Simulation summary

[LDA] Sc2Ge2Se5 (P-3m1): formation energy = -1.03 eV per atom
[r2SCAN] monoclinic HfO2 (P21/c), (001) surface, 10.6 Å film: electron affinity = 2.74 eV [expt.: HfO2 (phase not stated): electron affinity = 2.7 eV]
[optB88-vdW] O'3-sodium nickelate (No. 12): net magnetic moment = 0.25 μB per atom
[LDA] tetragonal lanthanum dicarbide (001) (No. 139), 6.5 Å thin film: density of states within about 0.2 eV of the Fermi level = 0.300 states/eV per atom
[PBE] AuAsO4 (C2/c): lattice constant a = 8.077 Å, lattice constant b = 6.382 Å, lattice constant c = 7.821 Å
[PBEsol] tetragonal Al₂AsPO₈ (No. 82) (remark: doubtful: it includes the strain energy of another functional's geometry): energy of mixing from AlAsO4 and AlPO4 in the I-4 structure = 1.583 meV/atom
[PBEsol] pyrite-type zinc diselenide: volume = 20.2 Å³ per atom
[PBEsol] Ga2CO (P3m1), P substituting for C, 1 in 9: density of states within about 0.4 eV of the Fermi level = 0.101 states/eV per atom